First-principles data

[r2SCAN meta-GGA] HfMo₂O₈ (hafnium molybdate) (P3̄1c, #163), (0001) facet: ionization potential (IP) = 9.10 eV
[r2SCAN+rVV10] LiVO₃·H₂O (P2₁/m, #11), (100) facet: ionization potential (IP) = 6.81 eV
[r2SCAN meta-GGA] AlTeAt (Pnma, #62), (010) facet: ionization potential (IP) = 5.50 eV
[r2SCAN meta-GGA] Sr2Sc2O5 (C2/m), (100) surface: ionization potential (IP) = 4.59 eV
[r2SCAN meta-GGA] SrCaBN₂F (Pnma, #62), (210) facet: ionization potential (IP) = 4.02 eV
[r2SCAN+D4] Ge₂Si₅H₂ (Cmcm, #63), (100) facet: ionization potential (IP) = 4.58 eV
[r2SCAN meta-GGA] Si₃O₆S (P2₁, #4), (100) facet: ionization potential (IP) = 5.69 eV
[r2SCAN+rVV10] KTaWMoSe6 (P-6), (0001) surface: ionization potential (IP) = 1.93 eV
[r2SCAN meta-GGA] NaSr₃Fe₈As₈ (C2/m, #12), (221) facet: ionization potential (IP) = 3.78 eV
[r2SCAN+rVV10] Ge4Se3S (P-1), (001) surface: ionization potential (IP) = 5.03 eV
[r2SCAN meta-GGA] Sr2IrTaO6 (P21/c), (101) surface: ionization potential (IP) = 3.64 eV
[r2SCAN meta-GGA] CaIn2O4 (P4122), (110) surface: ionization potential (IP) = 5.42 eV